{"compound": "low-cristobalite SiO2(101) (single-silanol coverage: 4.9 nm⁻²)", "system": "band of the Hf-O stretch of OH bonded to Hf (mixed with the bend of OH bonded to Hf; the 2nd highest in wavenumber of 3 such; one mode per cell) at the reacting site before the step Hf-O-H* + HfCl4 → Hf-O-HfCl3* + HCl (earlier: HfCl4 binds at O-H and loses Cl as HCl, then H2O replaces the grafted group's Cl with OH, releasing HCl (three times)), in-plane cell area of 1.6 nm²", "method": "r²SCAN+rVV10", "remark": "such values missed their lab check in r2SCAN+rVV10; less sure, as it couples to atoms that were held", "harmonic wavenumber [cm-1]": 617}
{"compound": "O vacancy near the amorphous Al2O3/amorphous InGaZn4O7 interface", "system": "layer: amorphous Al2O3, distance from interface 2: 3.9 Å, bonded atoms: 4 Al, Fermi level: VBM of a-InGaZn4O7, reference: O2 molecules", "method": "HISS", "remark": "one site in one model; not checked against measurements", "formation energy (charge +1) [eV]": 2.59, "formation energy (charge 0) [eV]": 6.86}
{"compound": "aqueous equilibrium C6H6O7²⁻ ⇌ C6H5O7³⁻ + H⁺", "system": "ligand, in any protonation state: citrate", "method": "ωB97M-V/C-PCM//B3LYP-D4 with no outer waters and a literature proton hydration energy", "remark": "the same calculation in ωB97M-V/SMD missed its lab check", "pKa at 25 °C": 17.4}
{"compound": "single Cu adatom on the Cu_0.75Ir_0.25 surface alloy on Cu(100) (alloyed in the top layer only)", "method": "r²SCAN+rVV10", "remark": "not checked against measurements; the adatom is partly embedded, or the surface buckles under it; probably depends on the cell's size; the added element's arrangement is assumed", "barrier for exchange with a surface atom [eV]": 0.781}
{"compound": "reaction Ru(OAc)(g) + e⁻ → Ru⁺(g) + OAc(g) + 2e⁻", "method": "CCSD(T)//ωB97X-D3(BJ)", "remark": "not checked against measurements; an atom's spin-orbit lowering may be too small", "thermochemical threshold energy at 0 K [eV]": 10.91}
{"compound": "non-crystalline In–Ga–Zn oxide with [In]:[Ga]:[Zn] = 3:1:2", "system": "In atom (neighbours O at 2.07, 2.09, 2.11, 2.18 and 2.21 Å; nearest metal In at 3.17 Å; 2.94 Å from the defect) at interstitial H (charge +1; as a hydroxyl; nearest metals Zn at 2.2 Å, Ga at 2.5 Å, In at 2.6 Å, In at 2.9 Å and In at 2.9 Å)", "method": "r²SCAN ΔSCF", "remark": "not checked against measurements; a learned potential made the glass; without the cell's charged background, about 0.2 eV higher per unit of positive charge", "core-level In 3d binding-energy shift (relative to its element's mean in the defect-free film) [eV]": 0.04}
{"compound": "the gas-phase ion-pair formation e⁻ + BCl2(OSiMe3) → BCl2⁺ + OSiMe3⁻ + e⁻", "method": "r²SCAN-D4//ωB97X-D3(BJ)", "remark": "not checked against measurements", "thermochemical threshold energy at 0 K [eV]": 10.85}
{"compound": "3-atom Pt nanocluster on a single-layer 1T-HfS2 nanosheet", "system": "lowest-energy structure found, surface reactions included", "method": "PBEsol", "remark": "the same calculation in r2SCAN+rVV10 missed its lab check; it reacts with the surface, and a lower structure may well be missing", "binding energy per atom against isolated adatoms (positive if bound) [eV]": 0.18, "energy per atom relative to the bulk metal [eV]": 0.88}